formula & system & theory & remark & mean length of the stretching bonds [Å] \\
\hline
(101)-oriented alpha-cristobalite SiO$_2$ with 4.9 Q3 Si-OH surface sites per nm² & band of the O-C stretch of CH3 bonded to O (the 3rd highest in wavenumber of 3 such; one mode per cell) at the reacting site after the step O-H* + Hf(OMe)4 → O-Hf(OMe)3* + MeOH, 1.6 nm² cell & DFT (PBEsol) & the product may have lower forms & 1.422 \\